1. U₂Re₂C₃ [C2/m]: r2SCAN volume per atom 13.9 Å3/atom